DFT results

With HISS, we obtain for O vacancy with 2 added H atoms near the amorphous Al₂O₃/amorphous InGaZn₄O₇ interface (0.2 Å into the amorphous InGaZn4O7 from interface 2) (remark: one site in one model; shallow levels aren't counted; the passivant doesn't stay bonded at the defect; includes a wider rearrangement of the stack) a stable charge with the Fermi level at the VBM of amorphous InGaZn4O7 of 4 e and a stable charge with the Fermi level at the CBM of amorphous InGaZn4O7 of 2 e.
With TASK, we obtain for an O vacancy with added N near the interface of amorphous HfO2 on amorphous InGaZn4O7 (0.2 Å into the amorphous HfO2 from interface 1) (remark: one site in one model; shallow levels aren't counted; includes a wider rearrangement of the stack) a stable charge with the Fermi level at the VBM of amorphous InGaZn4O7 of 3 e and a stable charge with the Fermi level at the CBM of amorphous InGaZn4O7 of -1 e.